Computed values

Calculations on Mo3B2 (P4/mbm) with LAK (remark: not checked against measurements) yield a spin-summed Fermi surface area of 34.9 Å⁻², a mean Fermi velocity v_F of 6.20 ×10⁵ m/s and a g(E_F), electronic density of states per atom at the Fermi level of 0.448 states/(eV atom).

With TASK, we obtain for SnP (I4mm) (remark: not checked against measurements) a spin-summed Fermi surface area of 23.9 Å⁻², a mean Fermi velocity v_F of 15.1 ×10⁵ m/s and a g(E_F), electronic density of states per atom at the Fermi level of 0.226 states/(eV atom).

Calculations on Li2PtGa (F-43m) with RPBE (remark: not checked against measurements) yield a spin-summed Fermi surface area of 33.9 Å⁻², a mean Fermi velocity v_F of 9.25 ×10⁵ m/s and a g(E_F), electronic density of states per atom at the Fermi level of 0.361 states/(eV atom).

Calculations on Nb with GGA-PBEsol (remark: not checked against measurements) yield a spin-summed Fermi surface area of 79.6 Å⁻², a mean Fermi velocity v_F of 6.93 ×10⁵ m/s and a g(E_F), electronic density of states per atom at the Fermi level of 1.42 states/(eV atom).